Computed values

## the reaction Si3H8* → SiH3SiHSiH3* + H* on Si-terminated tetragonal MoSi2(112) precovered with 5.6 I per nm², 1.24 nm² cell
r²SCAN+rVV10//rev-vdW-DF2 results
remark: not checked against measurements; the surface itself rearranges; the layer rearranges into a higher form than its reference, and a lower one may exist; the search may have missed a lower arrangement of the layer
reaction energy with each species adsorbed separately: -0.14 eV

## 6-layer MoS2 stack with AbA CaC AbA BcB AbA BcB stacking, stacking sequence read from the bottom up, capital letters denote anions
optB86b-vdW results
remark: not checked against measurements
in-plane lattice parameter a constrained to the monolayer value: 3.161 angstrom
out-of-plane potential difference (top minus bottom, in vacuum): -59.5 mV
2D sheet polarization normal to the plane (positive toward the top): -0.527 pC/m

## InGaZnO4 with an amorphous structure, Ga atom (neighbours O at 1.89, 1.91, 1.94 and 1.99 Å; H at 1.67 Å; nearest metal Ga at 2.88 Å; 1.67 Å from the defect) at interstitial H (charge -1; as H on metal; nearest metals Ga at 1.7 Å, Zn at 1.7 Å, Zn at 2.7 Å, Ga at 3.3 Å and Ga at 3.3 Å)
DFT-r2SCAN results
remark: not checked against measurements; a learned potential made the glass; usually not the lowest form at this charge; includes a lasting rearrangement of the glass; without the cell's charged background, about 0.2 eV higher per unit of positive charge; with the core hole its sign may differ
Ga 1s binding energy shift in the initial-state approximation, relative to the Ga mean in the pristine film: 0.16 eV
Ga 1s binding energy shift in the initial-state approximation, relative to the same atom without the defect: 0.00 eV

## amorphous In-Ga-Zn oxide (In:Ga:Zn = 3:2:1), Zn atom (bonded to 4 O; 3.56 Å from the defect) at an O vacancy (charge 0; the missing O was bonded to 3 In and 1 Zn; nearest metals In at 1.9 Å, Zn at 1.9 Å, In at 2.1 Å, In at 3.2 Å and Zn at 3.5 Å)
DFT-r2SCAN results
remark: not checked against measurements; a learned potential made the glass; it may ionize in a larger cell; with the core hole its sign may differ
Zn 1s binding energy shift in the initial-state approximation, relative to the Zn mean in the pristine film: 0.06 eV
Zn 1s binding energy shift in the initial-state approximation, relative to the same atom without the defect: -0.04 eV

## amorphous mixed oxide of indium, gallium and zinc in the atomic proportions 1:1:2, Zn atom (bonded to 4 O at 1.95 to 2.03 Å), quenched, defect-free, sample ID 8
r²SCAN with semicore states results
remark: such values missed their lab check; a learned potential made the glass
nuclear quadrupole coupling constant C_Q of ⁶⁷Zn: -12.9 MHz

## hydroxylated rutile SnO2(110) with 4.7 terminal OH and 4.7 bridging OH per nm², reaction O-InEt2* + H2O → O-InEt(OH)* + C2H6 (co-reactant's ligand exchange; following O-H* + InEt3 → O-InEt2* + C2H6; the grafted In is bonded to one O and one OH of the surface), 1.29 nm² supercell
HSE06-D3(BJ)//r²SCAN+rVV10 results
remark: not checked against measurements; sensitive to the slab's thickness
adsorption energy before reaction (negative if bound): -0.76 eV
energy of the separated products relative to the separated reactants: -0.97 eV
E_rxn with the gaseous product still adsorbed, relative to the separated reactants: -1.26 eV
E_des of the gaseous product: 0.28 eV

## diamond cubic Si (Fd-3m), In on Si's site next to interstitial Co, charge 0, spin 1, about C3v symmetry, nucleus: Si with 4 Si at 2.33 to 2.39 Å and 1 Co at 2.46 Å, 2.46 Å from the atom with the most spin, mean of 3 alike
r²SCAN on HSE06 geometries results
net unpaired spin inside the atomic Voronoi polyhedron: 0.026 electrons

## the product complex of the gas-phase ligand exchange Ta(CH3)4Cl + Al(CH3)3 → Ta(CH3)5 + Al(CH3)2Cl, singlet
ωB97M-V//ωB97X-D3(BJ) results
remark: not checked against measurements
ΔH(298 K) relative to separated reactants: -45.9 kJ mol⁻¹

## wurtzite GaN (P63mc), Mn-Si pair (Mn_Ga–Si_Ga), defect charge +1, total spin 2, approximate point group Cs
DFT-HSE06 results
combined contribution of all gallium atoms to the net spin magnetisation: 0.09 electrons
combined contribution of all manganese atoms to the net spin magnetisation: 3.84 electrons
combined contribution of all nitrogen atoms to the net spin magnetisation: 0.06 electrons
combined contribution of all silicon atoms to the net spin magnetisation: 0.01 electrons

## ZB GaAs, W interstitial (W_i), charge +3, spin 3/2, about Td symmetry, nucleus: W with 4 Ga at 2.69 to 2.70 Å and 6 As at 2.80 to 2.81 Å, part of the defect and with the most spin
DFT-HSE06 results
remark: transition-metal guests' couplings missed their lab check; the orbital term is left out, and may be large; the isotropic part lacks core polarization; in a test radical the isotropic part was over 25% off the all-electron value
b(¹⁸³W) (hyperfine tensor with A∥ = a + 2b): 0.00 MHz

## bixbyite Y2O3, Zr-H pair (Zr_Y–H_i), charge -1, spin 1/2, on the Y site with 6 O at a mean 2.28 Å, about C1 symmetry, nucleus: Y with 6 O at 2.25 to 2.36 Å, 3.78 Å from the atom with the most spin
DFT-HSE06 results
remark: hardly checked against measurements for such a metal; the isotropic part lacks core polarization
isotropic part of the ⁸⁹Y hyperfine tensor: -2.63 MHz
axial component b of the ⁸⁹Y hyperfine tensor (where A∥ = a + 2b): -1.37 MHz

## splitting of surface-bound AlCl3 into adsorbed AlCl2 and one chlorine adatom on the aluminum-terminated (110) face of Al3Ta precovered with 7.2 bromine atoms per square nanometer, supercell area of 1.4 nm²
harmonic transition-state theory on rev-vdW-DF2 results
remark: this method missed its lab check on clean surfaces' barriers; the layer has a lower arrangement that the search missed; the surface itself rearranges; may include a further rebuilding of the surface; any barrier to entering the layer is left out; may be too fast, as any rise to the separated fragments isn't counted
log10 γ (reaction probability per gas-phase collision with the surface, no blocking by the layer, 300 °C): -3.4

## SiH3SiH2SiH2 adsorbed on Si-terminated MnP-type RhSi(011) (axes b < a < c) precovered with 12.6 Si per nm², 1.58 nm² cell
rev-vdW-DF2 results
remark: the search may have missed a lower arrangement of the layer
net adsorbate charge (Bader partitioning of the electron density): 0.05 e
work function shift upon adsorption: -0.09 eV
wavenumber of the stiffest harmonic adsorbate mode: 2148 cm⁻¹

## zinc-blende GaP, Cd-Cd pair (Cd_Ga–Cd_Ga), charge -1, spin 1/2, about C2v symmetry, nucleus: P with 2 Ga at 2.30 Å and 2 Cd at 2.52 Å, with the most spin
PBEsol on HSE06 geometries results
remark: the isotropic part lacks core polarization; in a test radical the isotropic part was over 25% off the all-electron value
³¹P isotropic hyperfine interaction a_iso: 55.1 MHz
anisotropic part of the ³¹P hyperfine tensor, (A∥ − a_iso)/2: 83.3 MHz

## hydroxylated monoclinic ZrO2(-111), with 2.3 terminal OH, 2.3 bridging OH and 2.3 H2O per nm², recoil ejection of H2O from the surface, 1.33 nm² cell, 0 K, one simulation of a 1.494 eV kick along the outward normal to the whole H2O unit, which is anchored by 1 O-Zr bond and whose O sits 0.23 Å below the top atom
r²SCAN molecular dynamics results
remark: may be off, as the trajectory didn't conserve energy well
max. displacement in the slab as the H2O group gets clear: 0.54 angstrom

## B1 TiC, Li incorporated on the Ti sublattice (Li_Ti)
DFT-r2SCAN results
remark: not checked against measurements
isotropic elastic dipole (positive for lattice expansion): 1.4 eV

## wurtzite AlN (P63mc), Pd incorporated on the Al sublattice (Pd_Al), μ_tot(q = +1) = 2 μB, μ_tot(q = 0) = 3 μB
DFT-HSE06 results
total mass-weighted distortion ΔQ (+1/0): 1.87 amu^½ Å
maximum atomic displacement between charge states +1 and 0: 0.22 angstrom

## the reaction Ni(acac)2(g) + CH3CH(CH3)OH(g) → Ni(s) + 2 Hacac(g) + CH3C(CH3)O(g), Hacac: acetylacetone (enol), acac: acetylacetonate
rev-vdW-DF2 results
remark: this method missed its lab check, putting depositions too far uphill
reaction energy from total electronic energies: 0.18 eV
Gibbs free energy of reaction at 200 °C and 1 bar partial pressure of each gas: -0.92 eV
Gibbs free energy of reaction at 300 °C and 1 bar partial pressure of each gas: -1.12 eV
Gibbs free energy of reaction at 400 °C and 1 bar partial pressure of each gas: -1.32 eV

## NiO(100) at zero adsorbate coverage, reaction Ni* + ZrCl4(g) → [1 Zr in Ni's place, with 2 Cl adsorbed]* + NiCl2(g) at a top Ni atom (originally bonded to 5 O), 1.38 nm² supercell
ωB97M-V//r²SCAN+rVV10 results
remark: not checked against measurements
reaction energy of the conversion: -1.69 eV

## rupture of the silicon–silicon bond in a SiF3-SiH3 cluster representing silicon by HF together with H3O⁺ in aqueous medium, associative mechanism, 3 additional explicit waters, preformed etchant complex at 1 mol/L
DLPNO-CCSD(T)/CBS//B3LYP-D4 plus ωB97M-V/SMD solvation results
remark: this method missed its lab check
ΔG(separated reactants → reactant complex) at 25 °C: 33.1 kJ mol⁻¹
G_rel of the Si–F bond-forming, H-transfer transition state TS1 (25 °C, zero at separated reactants): 45.3 kJ mol⁻¹
free energy of the adduct intermediate relative to the isolated reactants at 25 °C: 43.1 kJ mol⁻¹
G(TS2) − G(separated reactants) for Si–Si cleavage with H transfer at 25 °C: 143.9 kJ mol⁻¹
Gibbs free energy change from the separated reactants to the product complex at 25 °C: -85.1 kJ mol⁻¹

## MeCpH adsorbed on Al-terminated D023-ZrAl3(110), MeCpH: 1-methylcyclopentadiene
detailed balance with unit sticking on optB88-vdW//rev-vdW-DF2 results
remark: the same calculation in rev-vdW-DF2 missed its lab check on binding energies
log10 of the thermal desorption rate constant k_des in s⁻¹ at 200 °C: 5.6
log10 of the thermal desorption rate constant k_des in s⁻¹ at 300 °C: 7.8
log10 of the thermal desorption rate constant k_des in s⁻¹ at 400 °C: 9.2

## rutile GeO2, Ga incorporated on the Ge sublattice (Ga_Ge), μ_tot(q = 0) = 1 μB, μ_tot(q = -1) = 0 μB
DD-r²SCAN + one-dimensional multiphonon theory with HSE06 coupling results
remark: the carrier changes its orbital on the way; from an extrapolated curve; near or past the s-wave limit, so it only shows fast capture; such values missed their lab check badly, and real capture can be far faster
hole capture cross section by direct multiphonon emission at 300 K for the defect in charge state -1: 9.3e-13 cm²

## cubic Sc2O3 (Ia-3), Mg incorporated on the Sc sublattice (Mg_Sc), Sc site with 6 O ligands, mean bond length 2.12 Å, net spin moment 1 μB when the charge is 0 and 0 μB when it is -1, metastable geometry at charge 0
HSE06 + one-dimensional multiphonon theory results
remark: the same atoms are lower as another defect; from an extrapolated curve; near or past the s-wave limit, so it only shows fast capture; such values missed their lab check badly, and real capture can be far faster
hole capture cross section by direct multiphonon emission at 300 K for the defect in charge state -1: 4e-14 cm²
hole capture cross section by direct multiphonon emission at 150 K for the defect in charge state -1: 5.8e-14 cm²
hole capture cross section by direct multiphonon emission at 450 K for the defect in charge state -1: 3.5e-14 cm²
Cp (300 K, direct multiphonon capture, defect charge q = -1 before capture): 1.8e-07 cm³/s
activation energy of the hole capture cross section near 300 K for charge state -1: -0.01 eV

## the gas-phase dissociative ionization e⁻ + MnCp(CO)2(PF3) → MnCp(CO)2⁺ + PF3 + 2 e⁻
PBE0-D3(BJ)//ωB97X-D3(BJ) results
remark: not checked against measurements; the double hybrid and the other functionals disagree; a ground state's spin is unsure
thermochemical threshold at 0 K: 8.66 eV